First-principles data

Calculations on heavily doped AlSb (F-43m) with 3.12% substitution of Al by Sn ([Sn] = 5.4×10²⁰ cm⁻³) (without spin-orbit coupling, r2SCAN+rVV10 cell size and shape kept as before doping, periodically spaced neutral dopants) with LAK on r2SCAN geometries (remark: not checked against measurements; its carriers are neither clearly free nor bound) yield a total magnetic moment per dopant of 0.77 Bohr magnetons, a magnetic moment of the tin atom of 0.08 Bohr magnetons and a contribution of Sn's neighbours to the magnetic moment of 0.28 Bohr magnetons.

With DFT (PBEsol), we obtain for the band of the antisymmetric Si-O stretch of O bonded to two Si (mixed with the O-C stretch of CH3 bonded to O; one mode per cell) at the reacting site after the step O-H* + Si(nPr)(OMe)3 → O-Si(OMe)3* + C3H8 on amorphous SiO2 surface model (OH coverage = 4.1 nm⁻²) (1.5 nm² surface cell) (remark: such values missed their lab check in r2SCAN+rVV10; one small patch, and a learned potential made the glass; the product may have lower forms) a harmonic frequency of 1117 1/cm.

Calculations on the recoil ejection of F from the surface of fluorinated bixbyite In2O3(111), with 10.1 F per nm² (topmost F, bonded to 1 surface In atom, initial velocity along the outward normal, 1.78 nm² supercell, T = 0 K) with PBEsol on r2SCAN geometries (remark: not checked against measurements) yield an energy to remove a neutral F atom to infinity without relaxation of 4.19 eV.

With rev-vdW-DF2, we obtain for a single Ir atom adsorbed on monolayer 1T-ZrS2 (remark: the same calculation in r2SCAN+rVV10 missed its lab check on barriers) a lowest hopping diffusion barrier of 0.574 eV.